According to r2SCAN+rVV10, the SnSe2(0001) (P-3m1)/GaPO4(0001) (P3_121) interface has a work of separation W_sep of 0.323 J/m2, a d_min (film–substrate) of 2.61 Å and an interfacial dipole shift of -1.19 eV.
According to r2SCAN+rVV10, I-42d ZnSnSb2(101) on P63/mmc MoTe2(0001) has a work of separation W_sep of 0.276 J/m2, a d_min (film–substrate) of 3.23 Å and an interfacial dipole shift of 0.115 eV.
At the r2SCAN+rVV10 level, the Ca3WO6(10-1) (P2_1/c)/Ge(110) (Fd-3m) interface, lattice match 2 shows a work of separation W_sep of 1.29 J/m2, a d_min (film–substrate) of 1.88 Å and an interfacial dipole shift of -1.44 eV.
At the r2SCAN+rVV10 level, Ga(010) on Ta2O5(100) (B-type pentoxide structure) (remark: this method failed a lab check: a work of adhesion's change between two substrates) shows a work of separation W_sep of 0.690 J/m2, a work of adhesion (capped at twice the metal surface energy) of 0.691 J/m2 and a contact angle of 119 degrees.
According to r2SCAN+rVV10, the ZrS2(0001) (P-3m1)/TiO2(101) (I4_1/amd) interface has a work of separation W_sep of 0.272 J/m2, a d_min (film–substrate) of 2.80 Å and an interfacial dipole shift of -0.0808 eV.
At the r2SCAN+rVV10 level, the GaSb(110) (F-43m)/BaSnO3(110) (Pm-3m) interface, lattice match 2 shows a work of separation W_sep of 1.32 J/m2, a d_min (film–substrate) of 1.92 Å and an interfacial dipole shift of 0.0553 eV.
According to r2SCAN+rVV10, the Sb2Te3(0001) (R-3m)/PtF4(100) (Fdd2) interface has a work of separation W_sep of 0.745 J/m2, a d_min (film–substrate) of 2.65 Å and an interfacial dipole shift of -4.95 eV.
According to r2SCAN+rVV10, the Sb2Te3(0001) (R-3m)/ZnS(110) (F-43m) interface has a work of separation W_sep of 0.269 J/m2, a d_min (film–substrate) of 3.23 Å and an interfacial dipole shift of -0.314 eV.
According to r2SCAN+rVV10, the Hf(10-10) (P6_3/mmc)/GaN(10-10) (P6_3mc) interface (remark: this method failed a lab check: work of separation) has a work of separation W_sep of 4.22 J/m2.
According to r2SCAN+rVV10, Fm-3m TiN(100) on Pm-3m RbHgF3(100) (remark: this method failed a lab check: work of separation) has a work of separation W_sep of 3.24 J/m2.
At the r2SCAN+rVV10 level, Immm LiC(011) on Fm-3m CaS(100) shows a work of separation W_sep of 0.584 J/m2, a d_min (film–substrate) of 2.44 Å and an interfacial dipole shift of -0.209 eV.
According to r2SCAN+rVV10, the Pt(100) (Fm-3m)/NbN(10-10) (P-6m2) interface, lattice match 3 has a work of separation W_sep of 2.85 J/m2, a d_min (film–substrate) of 2.03 Å and a contact potential difference of 0.316 eV.
At the r2SCAN+rVV10 level, the KMnF3(111) (Pm-3m)/MoTe2(0001) (P6_3/mmc) interface shows a work of separation W_sep of 0.343 J/m2, a d_min (film–substrate) of 2.95 Å and an interfacial dipole shift of 0.419 eV.
According to r2SCAN+rVV10, I4/mcm Mo2B(001) on I4/mcm W2B(001) has a work of separation W_sep of 7.15 J/m2, a d_min (film–substrate) of 2.15 Å and a contact potential difference of 0.00783 eV.
At the r2SCAN+rVV10 level, the SrO2(001) (I4/mmm)/MgWO4(110) (P2/c) interface shows a work of separation W_sep of 0.488 J/m2, a d_min (film–substrate) of 1.93 Å and an interfacial dipole shift of -0.805 eV.
According to r2SCAN+rVV10, Sn(100) bonded to δ-MoN-structured MoN(10−11) has a work of separation W_sep of 2.10 J/m2, a work of adhesion (capped at twice the metal surface energy) of 1.19 J/m2, a contact angle of 0 degrees and a vertical distance across the interface of 2.18 Å.
At the r2SCAN+rVV10 level, the HfGe2(010) (Cmcm)/W(110) (Im-3m) interface shows a work of separation W_sep of 4.52 J/m2, a d_min (film–substrate) of 2.56 Å and a contact potential difference of -1.11 eV.
According to r2SCAN+rVV10, the CdZnTe2(112) (P-4m2) [zincblende (110)]/PtS2(0001) (P-3m1) interface has a work of separation W_sep of 0.217 J/m2, a d_min (film–substrate) of 3.41 Å and an interfacial dipole shift of -0.230 eV.
At the r2SCAN+rVV10 level, the Ag2BaGeS4(001) (I-42m)/PbS(100) (Fm-3m) interface shows a work of separation W_sep of 0.399 J/m2, a d_min (film–substrate) of 2.80 Å and an interfacial dipole shift of 0.373 eV.
At the r2SCAN+rVV10 level, P4/mmm MnAl(201) on F-43m GaN(110) (remark: this method failed a lab check: work of separation) shows a work of separation W_sep of 1.89 J/m2.
At the r2SCAN+rVV10 level, the FeAs2(101) (Pnnm)/SrZrO3(010) (Pnma) interface shows a work of separation W_sep of 1.10 J/m2, a d_min (film–substrate) of 1.94 Å and an interfacial dipole shift of 1.49 eV.
According to r2SCAN+rVV10, the Nb4O5(100) (P4_2/nmc)/SrMg(110) (Pm-3m) interface has a work of separation W_sep of 2.34 J/m2, a d_min (film–substrate) of 1.97 Å and a contact potential difference of 0.967 eV.
According to r2SCAN+rVV10, the MoTe2(0001) (P6_3/mmc)/RbLuS2(0001) (R-3m) interface has a work of separation W_sep of 0.260 J/m2, a d_min (film–substrate) of 3.63 Å and an interfacial dipole shift of 2.54 eV.
At the r2SCAN+rVV10 level, the TaC(100) (Fm-3m)/Sb2S3(100) (Pnma) interface (remark: this method failed a lab check: work of separation) shows a work of separation W_sep of 0.832 J/m2.